* orthorhombic ZrAuSb<sub>2</sub> (No. 38): r2SCAN meta-GGA (remark: elastically unstable) elastic tensor component C<sub>44</sub> -6.3 GPa, elastic tensor component C<sub>55</sub> 0.7 GPa, elastic tensor component C<sub>66</sub> 70.3 GPa
* hexagonal Y<sub>2</sub>NS (No. 194): HSE06 hybrid DFT calculated band gap 0.00 eV
* orthorhombic Sc<sub>4</sub>AsP<sub>3</sub> (No. 65): r2SCAN meta-GGA elastic tensor component C<sub>44</sub> 54.8 GPa, elastic tensor component C<sub>55</sub> 91.1 GPa, elastic tensor component C<sub>66</sub> 54.9 GPa
* orthorhombic Ag<sub>2</sub>Au (No. 63): r2SCAN meta-GGA real part of the dielectric function at 633 nm -16, imaginary permittivity ε″ at 633 nm 4.0
* K2AcUSe4 (P2/m): r2SCAN+rVV10 mean Bader effective charge Q<sub>B</sub> of K 0.80 e, mean Bader effective charge Q<sub>B</sub> of Ac 1.97 e, mean Bader effective charge Q<sub>B</sub> of U 1.85 e, mean Bader effective charge Q<sub>B</sub> of Se -1.36 e
* monoclinic UO<sub>2</sub>(O<sub>2</sub>)·4H<sub>2</sub>O (No. 15): r2SCAN+rVV10 electron density-of-states effective mass 22 m_e, N<sub>c</sub> at 300 K 2.7e+21 per cm³, energy separation to the next conduction band 0.00 eV, effective hole mass 24 m_e, DOS effective mass m*<sub>DOS</sub> (holes) 21 m_e, N<sub>v</sub> at 300 K 2.5e+21 per cm³
* orthorhombic YPtZn<sub>2</sub>Ga (No. 44): r2SCAN meta-GGA mean Bader effective charge Q<sub>B</sub> of Y 1.80 e, mean Bader effective charge Q<sub>B</sub> of Pt -1.61 e, mean Bader effective charge Q<sub>B</sub> of Zn -0.15 e, mean Bader effective charge Q<sub>B</sub> of Ga 0.10 e
* monoclinic TlAg<sub>2</sub>RuBr<sub>8</sub> (No. 10): r2SCAN+rVV10 magnitude of e²qQ/h at the Ru site 48.7 MHz, highest Ru NQR frequency 14.6 MHz
* tetragonal VMn<sub>2</sub>Zn (No. 123): r2SCAN meta-GGA mean Bader effective charge Q<sub>B</sub> of V 0.57 e, mean Bader effective charge Q<sub>B</sub> of Mn -0.05 e, mean Bader effective charge Q<sub>B</sub> of Zn -0.48 e
* triclinic C<sub>19</sub>H<sub>13</sub>Cl<sub>2</sub>NO<sub>2</sub>S (No. 2): HSE06 hybrid DFT calculated band gap 3.90 eV
* rubidium potassium copper fluoride (RbK₂CuF₈) (No. 10): HSE06 hybrid DFT maximum absolute local magnetic moment on Cu (atomic-sphere integration) 0.52 Bohr magnetons, maximum absolute local magnetic moment on F (atomic-sphere integration) 0.48 Bohr magnetons
* hexagonal PrPdCd (No. 189): r2SCAN meta-GGA (remark: 4f levels left out) calculated band gap 0.00 eV
* hexagonal Cs<sub>2</sub>KSb (No. 194): HSE06 hybrid DFT calculated minimum direct band gap 0.99 eV, calculated band gap in the presence of spin-orbit coupling 0.78 eV, calculated E<sub>g</sub>^dir (with SOC) 0.81 eV
* tetragonal CaRhPdAs<sub>2</sub> (No. 119): r2SCAN meta-GGA ρ × λ (worst axis) 15.4 ×10⁻¹⁶ Ω m²
* monoclinic K<sub>2</sub>MnI<sub>2</sub>Br<sub>4</sub> (No. 12): HSE06 hybrid DFT calculated band gap 0.00 eV
* CaPdCuP2 (I-4m2): r2SCAN meta-GGA mean Bader effective charge Q<sub>B</sub> of Ca 1.42 e, mean Bader effective charge Q<sub>B</sub> of Pd -0.33 e, mean Bader effective charge Q<sub>B</sub> of Cu 0.24 e, mean Bader effective charge Q<sub>B</sub> of P -0.66 e